Simulation summary

[HSE] Ni₄O₈Sr in R3̄m, no. 166, S_{Ni} center (site 1 of 2), 1 out of 8: net spin moment of the cell = 5.936 μB, largest spin moment on one atom = 1.730 μB
[r2SCAN+D3(BJ)] Hf₃S₉SeZr₂ in P3m1, no. 156, V_{S} (q = 0) center (site 8 of 9), 45-atom host supercell, chemical potentials taken from the elemental phases: defect formation energy = 4.7 eV
[HSE] PdRh₆Ru in P4/mmm, no. 123, Rh_{Pd} (q = 0) center, 32-atom host supercell, chemical potentials taken from the elemental phases (remark: doubtful: it includes the strain energy of another functional's geometry): defect formation energy = -0.2 eV
[r2SCAN+D3(BJ)-ATM] KMgH9C2O10 in P-1, neutral H vacancy (site 1 of 5), 46-atom cell, from the pure elements: defect formation energy = 2.7 eV